cyclohexasulfur (sulfur), biaxially strained by -2.25% in the (11-20) plane by LDA → median energy of the optical transitions 5.586 eV
monoclinic HfPd<sub>2</sub>Se<sub>6</sub> (C2/m, No. 12), biaxially strained by -2% in the (010) plane by rVV10 → volume 23.2 Å³/atom
hexagonal tungsten carbide (P-6m2, No. 187), biaxially strained by -1.5% in the (11-20) plane by r2SCAN → lattice constant a 2.886 Å, lattice constant c 2.794 Å, density 15.94 g/cm³, mean distance to the nearest neighbour 2.174 Å, shortest distance from W to its first shell of neighbours 2.174 Å, longest distance from W to its first shell of neighbours 2.187 Å [observed: unstrained WC (WC type, P-6m2): a = 2.9, c = 2.828 Å; unstrained WC (hexagonal, P-6m2): density 15.6 g/cm³]
trigonal CaCd<sub>2</sub>P<sub>2</sub> (P-3m1, No. 164), +2% equibiaxial strain in (0001), other strain components zero by PBEsol (remark: doubtful) → mean electronic relative permittivity 12.67, long-wavelength refractive index (mean over directions) 3.559
tetragonal W<sub>5</sub>Mn<sub>3</sub> (P4/mmm, No. 123) by PBEsol → volume 13.9 Å³/atom
orthorhombic Fe<sub>2</sub>CoAl<sub>2</sub>Ga<sub>2</sub> (Fmmm, No. 69), biaxially strained by -4.5% in the (001) plane by r2SCAN → density of states within about 0.2 eV of the Fermi level 0.382 states/eV per atom, energy relative to the unstrained cell 72.28 meV/atom, mean in-plane stress, positive in tension -22.00 GPa
tetragonal Cd<sub>2</sub>Zn<sub>2</sub>SeTe<sub>3</sub> (P-4m2, No. 115) by evGW0@PBEsol → calculated band gap 1.51 eV
tetragonal Pt<sub>5</sub>AgSe (P4/mmm, No. 123) by r²SCAN+rVV10 → volume 16.3 Å³/atom